DFT results

## InGaP2 (P1), Fe substituting for Ga (site 1 of 2), 1 in 8
DFT (PBEsol) results
substitution energy: 1.84 eV

## orthorhombic Ga2InAs3 (Pmm2), neutral Ga vacancy (site 2 of 3), vs. pure elements, 24 atoms/cell
r2SCAN+D3(BJ) results
remark: doubtful
formation energy: 3.51 eV

## (100)-oriented tetragonal RhV7 surface (I4/mmm), slab thickness = 6.3 Å
r2SCAN+SOC results
calculated band gap: 0.00 eV

## (101)-oriented tetragonal Au4RuSc5 surface (P4/mmm), slab thickness = 12.9 Å
SG4 results
calculated band gap: 0.00 eV

## hexagonal ordered Ti2CGe0.5Sn0.5 (P-6m2), Mg replacing Sn, 1-in-4 replacement
DFT (r2SCAN) results
remark: doubtful
substitution energy: 0.27 eV

## Hf4S5SeTe2 (Pm), sheet, 2 layers
SCAN+rVV10 results
remark: doubtful
ionization energy: 5.08 eV

## monoclinic Zn3HgMg2S6 (Cm), neutral Zn vacancy (site 3 of 3), 36-atom supercell
TASK results
calculated widest gap near the Fermi level: 2.042 eV
calculated gap between filled and empty levels: 2.042 eV

## wolframite nickel tungsten oxide, Pd replacing Ni, 25% Pd substitution
HISS results
remark: not the ground state
calculated widest gap near the Fermi level: 3.482 eV
calculated gap between filled and empty levels: 3.482 eV
net spin moment of the cell: 4 μB
largest spin moment on one atom: 1.789 μB
observed: undoped NiWO4 (wolframite, P2/c): band gap 2.97 eV

## (11-20)-oriented rhombohedral AlCrF6 surface (R-3), slab thickness = 9.9 Å
r2SCAN+rVV10 results
electron affinity: 6.29 eV

## Pt2Ni5Ga2 (C2/m)
PET-OMat-S (machine-learned potential) results
remark: without LO-TO splitting
highest zone-center phonon frequency: 242 cm-1

## tetragonal ordered Cs1.5Rb0.5Te (P-4m2), neutral Te vacancy, 24-atom supercell
HSE12s results
calculated widest gap near the Fermi level: 1.626 eV
calculated gap between filled and empty levels: 0.781 eV

## L12 Co3V, Nb replacing Co, 1-in-24 replacement
hybrid DFT (HSE06) results
density of states within about 0.4 eV of the Fermi level: 0.355 states/eV per atom

## Ti6CuGa2 (P-62m), (10-10) surface, 18.8 Å film
vdW-DF3-opt2 results
remark: doubtful: it includes the strain energy of another functional's geometry
surface energy: 2.25 J/m2

## tetragonal InNbMg2 (P4/mmm), neutral antisite Mg on the In sublattice, 32-atom supercell
vdW-DF2 results
density of states within about 0.4 eV of the Fermi level: 0.451 states/eV per atom

## HfRhCuZn (F-43m), Nb substituting for Hf, 1 in 8
BEEF-vdW results
remark: doubtful: it includes the strain energy of another functional's geometry
substitution energy: 1.01 eV

## tetragonal Bi8Ni3Ca4 (P-4m2)
DFT (LDA) results
density of states within about 0.4 eV of the Fermi level: 0.687 states/eV per atom

## MgCN2 (Pnma), O substituting for N (site 2 of 2), 1 in 16
hybrid DFT (HSE06) results
calculated widest gap near the Fermi level: 2.744 eV
calculated gap between filled and empty levels: 2.744 eV
net spin moment of the cell: 1 μB
largest spin moment on one atom: 0.207 μB

## (110)-oriented tetragonal AgZrHf surface (P4/mmm), slab thickness = 9.0 Å
DFT (LDA) results
density of states within about 0.2 eV of the Fermi level: 1.274 states/eV per atom

## perovskite GaYO3, S replacing O (4-fold site), 1-in-24 replacement
DFT (r2SCAN) results
substitution energy: 4.64 eV

## (10-11)-oriented rhombohedral Fe7W6 surface (R-3m), slab thickness = 8.0 Å
DFT (PBEsol) results
work function: 4.51 eV

## SrGaBi (Pnma), (010) surface, 9.7 Å film
DFT (r2SCAN) results
mean distance to the nearest neighbour: 2.945 Å
distance between the film's outermost nuclei: 7.894 Å
shortest distance between two atoms: 2.670 Å

## rhombohedral AlGaIrCa (R3m)
MACE-MPA-0 (machine-learned potential) results
elastic constant C44: 25.10 GPa
Poisson's ratio (Hill average): 0.280
longitudinal speed of sound in a polycrystal: 4.163 km/s
transverse speed of sound in a polycrystal: 2.303 km/s
elastic Debye temperature: 276.8 K

## Rh3Bi2S2 (I213), Br substituting for S, 1 in 8
optB86b-vdW results
density of states within about 0.4 eV of the Fermi level: 0.514 states/eV per atom

## (110)-oriented tetragonal CuRuNb surface (I4mm), slab thickness = 4.6 Å
hybrid DFT (HSE06) results
work function: 4.65 eV

## SnSiO4 (I41md)
DFT (PBEsol) results
formation energy: -2.17 eV/atom

## tetragonal UCs2I5Br (I4mm)
rMS-RPBEl results
remark: doubtful: it includes the strain energy of another functional's geometry
energy of mixing from Cs2UBr6 and Cs2UI6 in the Fm-3m structure: -3.809 meV/atom

## CuPdLa2O6, (11-20) film, roughly 8 angstroms thick
hybrid DFT (HSE06) results
net magnetic moment: 0.10 μB/atom

## (11-20)-oriented trigonal ordered Ba0.5Ca0.5AuAs surface (P-3m1), slab thickness = 4.5 Å
optB88-vdW results
ionization energy: 3.77 eV

## monoclinic FeTi5N6 (C2/m)
DFT (PBEsol) results
remark: not the ground state
lowest optical phonon at the zone centre (negative if imaginary): 77.15 cm⁻¹

## purple plague (AuAl2) (Fm-3m), Bi substituting for Al, 1 in 32
SG4 results
density of states within about 0.4 eV of the Fermi level: 0.314 states/eV per atom

## (100)-oriented tetragonal IrCs2ClBr5 surface (I4mm), slab thickness = 7.4 Å
hybrid DFT (HSE06) results
remark: doubtful: it includes the strain energy of another functional's geometry
surface energy: 0.08 J/m2

## V4C2PS (P-6m2), (11-20) surface, 6.1 Å film
DFT (r2SCAN) results
surface energy: 2.15 J/m2